At the HSEsol level, KNa₂Ge₃S₆ (P1̄, #2) shows a calculated band gap E_g of 2.8 eV.
At the r²SCAN level, Y₄GaTe₃ (I4̄3m, #217) shows a modulus of rigidity of 35 GPa and an elastic modulus (E) of 88 GPa.
According to r²SCAN, wurtzite cadmium oxide has a calculated band gap E_g of 0.2 eV. In experiments on CdO (rocksalt, Fm-3m), the band gap is 0.84 eV (300 K, indirect).
At the the study of a defect (r2SCAN+rVV10, against HSE06's band edges, with one trapped carrier's self-interaction removed) level, a P-for-Cr substitution in zinc chromate (I4̄, #82) shows a defect formation energy for a midgap Fermi level, minimized over the allowed atomic chemical potentials of 0.72 eV and a peak position of the acceptor luminescence band of 0.58 eV.
According to r²SCAN, MgHfAs₂ (R3̄m, #166) has a theoretical density of 7.16 g/cm3, a decomposition energy ΔE_d (compound minus competing phases) of -4 meV/atom, an E_coh per atom of 4.40 eV per atom and a DOS at the Fermi level of 0.15 per eV per atom.
According to r2SCAN+U, NiAlCrO₄ (Imma, #74) has a site magnetic moment (max.) of 2.44 μB, a magnetization of 0.17 T and an energy gain of the FM state over the most stable alternative spin configuration of -45.5 meV per magnetic atom.
According to r²SCAN, the (211) facet of TaRe₂₄Al₄ (I4̄3m, #217) has a specific surface energy of 3.3 J m⁻².
According to r2SCAN+rVV10, SnBi (P63/mmc) has a modulus of rigidity of 12 GPa and an elastic modulus (E) of 31 GPa.
According to HSE06, K₅CuSb₂ (R3̄m, #166) has a calculated band gap E_g of 1.5 eV.
According to r2SCAN+rVV10, NaSrBiO₃ (P2₁/c, #14) has a total magnetic moment per atom of 0.0 Bohr magnetons per atom.
At the r2SCAN+rVV10 level, the H interstitial in Pb₆YTe₇ (R3̄, #148) shows a change in the cell's net magnetic moment due to a single hydrogen interstitial of 0.00 μB.
At the r²SCAN level, Zn₂TaV₃O₁₂ (P1, #1) shows a calculated band gap E_g of 2.5 eV.